With r²SCAN, we obtain for an O vacancy with added NH near the a-HfO2/a-In2O3 interface (1.3 angstroms inside the In2O3 (amorphous) from interface 1) (remark: one site in one model; one charge is only metastable; the glass itself may hold the carrier; the passivant doesn't stay bonded at the defect; the defect moves or rebonds away from this site; an unsure charge correction; its depth differs with its charge; the same calculation in HSE06 missed its lab check) a defect level (+5/0) above EV of a-In2O3 of 1.23 eV.